First-principles data

An O atom (bonded to 1 In, 1 Ga and 2 Zn; 3.54 Å from the defect) at interstitial H (charge -1; as a hydroxyl; nearest metals Zn at 2.6 Å, In at 2.8 Å, Ga at 2.9 Å, Ga at 2.9 Å and In at 3.1 Å) in amorphous InGaZnO4 of low density (5.53 g/cm³) was studied in r²SCAN (remark: such values missed their lab check; a learned potential made the glass; it may ionize in a larger cell; metals trap two of the electrons, and in HSE06 such forms are almost never as stable as charge +1), where its quadrupole coupling C_Q of ¹⁷O equals 3.39 MHz and its field-gradient asymmetry η equals 0.12.